Computed values

## MnAuAg (space group I4mm)
HSEsol results
density of states within about 0.2 eV of the Fermi level: 0.322 states/eV per atom
spin polarisation near the Fermi level: -23.59 %
largest spin moment on one atom: 4.407 μB

## (10-10)-oriented NiAuSn<sub>6</sub> surface (space group R-3), 9.2 Å film
TM results
density of states within about 0.2 eV of the Fermi level: 0.429 states/eV per atom

## Hf4TiN4 (space group I4/m), (001) surface, 4.5 Å film
WC results
density of states within about 0.2 eV of the Fermi level: 0.395 states/eV per atom

## Sc<sub>4</sub>GeS<sub>3</sub>, (100)-oriented film, about 8 Å thick
GGA-PBEsol results
remark: doubtful
density of states within about 0.2 eV of the Fermi level: 0.331 states/eV per atom

## Ti2AlO5 (space group Cmcm), (001) surface, 9.7 Å film
GGA-PBEsol results
density of states within about 0.2 eV of the Fermi level: 0.566 states/eV per atom

## NiCuAl (space group Cmcm)
HSEsol results
density of states within about 0.2 eV of the Fermi level: 0.205 states/eV per atom

## SrPdAl3 (space group I4mm), (100) surface, 13.0 Å film
optB86b-vdW results
remark: doubtful
density of states within about 0.2 eV of the Fermi level: 0.516 states/eV per atom

## CoAgCu4 (space group P4mm), (110) surface, 3.7 Å film
GGA-PBEsol results
density of states within about 0.2 eV of the Fermi level: 0.543 states/eV per atom
largest spin moment on one atom: 1.849 μB